Within PBEsol, Fe2GaNi inverse Heusler alloy(1 1 0) surface (6.0 Å film) is found to have a density of electronic states g(E) within roughly 0.2 eV on either side of the Fermi level of 0.845 states/eV per atom and a largest on-site spin moment of 2.742 μB. The neutral silver self-interstitial in AgCs2F6Sc (Fm-3m, No. 225) (40-atom cell) was studied in DD-RSH-CAM, where its calculated widest band gap in the vicinity of the Fermi level equals 5.484 eV, its calculated gap between the highest occupied and lowest unoccupied levels equals 2.533 eV, its M_tot per cell equals 1 μB and its largest on-site spin moment equals 0.113 μB. Within MACE-MPA-0 (machine-learned potential), Ba3GeO (Pm-3m, No. 221) is found to have a mean atomic volume of 31.4 Å³/atom. Sc2Se(1 0 0) surface (Pnma, No. 62) (14.4 Å film) was studied in HSE12 (remark: doubtful: it includes the strain energy of another functional's geometry), where its γ_surf equals 0.86 J m-2. Within PBEsol, Al2Ba3GeSi (C2/c, No. 15) is found to have a density of electronic states g(E) within roughly 0.4 eV on either side of the Fermi level of 0.526 states/eV per atom. Within r²SCAN+rVV10, Cu2MoNi (P4mm, No. 99) is found to have a mean atomic volume of 12.1 Å³/atom. Br6CsDyLiRb (Pmmm, No. 47) was studied in HSE06, where its magnetic moment equals 0.50 Bohr magnetons per atom. Within r2SCAN, the neutral silver self-interstitial in AgCa4Mg (P4/mmm, No. 123) (24-atom cell) is found to have a density of electronic states g(E) within roughly 0.4 eV on either side of the Fermi level of 0.801 states/eV per atom. A (100) film of RbIn4I5 (about 11 Å thick ({310} on the underlying cubic axes), with Tl for the outermost In) was studied in LDA, where its IP equals 4.65 eV. Within PBEsol+U, Ba2MgAu6Al (R-3m) is found to have a density of electronic states g(E) within roughly 0.4 eV on either side of the Fermi level of 0.408 states/eV per atom. Within r²SCAN+rVV10, the (001) surface of V11Co (Immm) (18.4 Å film) is found to have a WF of 4.93 eV. A neutral niobium vacancy (site 5 of 5) in ordered Ta0.125Nb0.875As0.125P0.875 (P2, No. 3) (32-atom cell) was studied in HSE03, where its density of electronic states g(E) within roughly 0.4 eV on either side of the Fermi level equals 0.333 states/eV per atom. Within HISS, ordered Cd0.2Zn0.8S0.4Se0.6(11-20) surface (R3m, No. 160) (7.9 Å film) is found to have a calculated minimum direct band gap of 3.334 eV. Within r2SCAN, iron substituting for zinc (site 1 of 8) in SZn (P3m1, No. 156) (1 in 24) is found to have a M_tot per cell of 4 μB and a largest on-site spin moment of 3.400 μB. Se5Tl2(0 1 0) surface (C2/m, No. 12) (12.3 Å film) was studied in HSE06, where its calculated electronic band gap equals 1.02 eV. Within r2SCAN, In2NZr6(1 1 1) surface (Fm-3m, No. 225) (5.1 Å film) is found to have a γ_surf of 1.63 J m-2.